{"compound": "BaMgSe2O8", "space_group": "R-3", "method": "MACE-MPA-0 (machine-learned potential)", "elastic constant C44 [GPa]": 25.11, "highest zone-centre vibration of the computed cell [cm⁻¹]": 838.2, "Poisson's ratio (Hill average)": 0.253, "longitudinal speed of sound in a polycrystal [km/s]": 4.197, "transverse speed of sound in a polycrystal [km/s]": 2.413, "elastic Debye temperature [K]": 326.3}